First-principles data

According to DFT-r2SCAN, WTi4 (C2/m, no. 12) has a density of states within about 0.2 eV of the Fermi energy of 1.353 states/eV per atom.

According to DFT-r2SCAN, Pd3IrTe6 (Cm, no. 8) has a density of states within about 0.2 eV of the Fermi energy of 0.385 states/eV per atom.

According to AM05, MnRhNiIn (Pmmm) has a density of states within about 0.2 eV of the Fermi energy of 0.408 states/eV per atom, a Fermi velocity averaged over the Fermi surface of 4.360 10⁵ m/s, a spin polarisation in the vicinity of the Fermi level of -5.59 % and a highest spin magnetic moment among all atomic sites of 3.785 μB.

According to DFT-r2SCAN, Hf2ScN (P63/mmc, no. 194) has a density of states within about 0.2 eV of the Fermi energy of 0.816 states/eV per atom.

At the MS-B86bl level, BaZnSb2 (P4/nmm, no. 129) (ε_biax = +2.4% in the (001) plane) (remark: doubtful) shows a density of states within about 0.2 eV of the Fermi energy of 0.160 states/eV per atom.

According to optB86b-vdW, V5Mo3 (P4/mmm, no. 123) (uniaxially strained by -1.2% along [001]) has a density of states within about 0.2 eV of the Fermi energy of 1.014 states/eV per atom.

According to LAK, IrCo2CuAl4 (R-3m, no. 166) has a density of states within about 0.2 eV of the Fermi energy of 0.657 states/eV per atom.

According to DFT-PBEsol, MoPdNi2Ge2 (P4mm) (+3.6% shear strain between [110] and [001]) has a density of states within about 0.2 eV of the Fermi energy of 0.851 states/eV per atom, a strain energy Es of 3.086 meV per atom and a shear stress of 2.063 GPa.

At the TM level, 3R-calcium digermanide shows a density of states within about 0.2 eV of the Fermi energy of 0.190 states/eV per atom and a Fermi velocity averaged over the Fermi surface of 4.385 10⁵ m/s.

At the DFT-r2SCAN level, GdSnO (P4/nmm, no. 129) shows a density of states within about 0.2 eV of the Fermi energy of 0.203 states/eV per atom, a spin polarisation in the vicinity of the Fermi level of 3.29 % and a highest spin magnetic moment among all atomic sites of 6.850 μB.

According to r2SCAN+rVV10, Nb4W2CoCu (R-3m, no. 166) has a density of states within about 0.2 eV of the Fermi energy of 0.680 states/eV per atom, a spin polarisation in the vicinity of the Fermi level of 25.58 % and a highest spin magnetic moment among all atomic sites of 1.627 μB.

At the DFT-PBEsol level, ScTiCoZn (P4mm) (on the lattice of ScZrCoZn) shows a density of states within about 0.2 eV of the Fermi energy of 0.945 states/eV per atom, a Fermi velocity averaged over the Fermi surface of 2.477 10⁵ m/s, a spin polarisation in the vicinity of the Fermi level of -6.56 % and a highest spin magnetic moment among all atomic sites of 0.246 μB.